Calculated properties

Within DFT-PBEsol, YWAs3 (P21/m, No. 11) (-0.5% biaxial strain in the (001) plane) is found to have an elastic strain energy of 0.281 meV atom⁻¹ and a mean biaxial stress (tension positive) of -0.272 GPa. C7H8N4Te (P21, No. 4) (-1% biaxial strain in the (010) plane) was studied in rVV10, where its elastic strain energy equals 0.025 meV atom⁻¹ and its mean biaxial stress (tension positive) equals -0.118 GPa. Within DFT-PBEsol, Sr2Pd4As3Pb (P-4m2, No. 115) (-2.25% biaxial strain in the (110) plane) (remark: doubtful) is found to have an elastic strain energy of 7.507 meV atom⁻¹. LaOsAl4 (Pmma, No. 51) (-1.2% biaxial strain in the (010) plane) was studied in DFT-PBEsol (remark: doubtful), where its elastic strain energy equals 3.120 meV atom⁻¹. Within DFT-PBEsol, a sheet of TiCl3 (+1% uniaxial strain along a shortest lattice vector) (remark: doubtful) is found to have an elastic strain energy of 4.606 meV atom⁻¹ and an in-plane uniaxial stress (+ tensile, − compressive) of -0.076 N/m. Within MACE-MPA-0 (machine-learned potential), VCoGe (Pnma, No. 62) (-1.6% biaxial strain in the (001) plane) is found to have an elastic strain energy of 5.036 meV atom⁻¹ and a mean biaxial stress (tension positive) of -3.913 GPa. Within MACE-MPA-0 (machine-learned potential), Mg2IrZnO6 (R3, No. 146) (+4.5% shear strain between [11-20] and [0001]) is found to have an elastic strain energy of 2.108 meV atom⁻¹ and a shear stress τ of 1.384 GPa. Within MACE-MPA-0 (machine-learned potential), EuAgTeF (P4/nmm, No. 129) (-1.5% uniaxial strain along [110]) is found to have an elastic strain energy of 0.963 meV atom⁻¹ and a uniaxial stress (tension positive) of -0.913 GPa.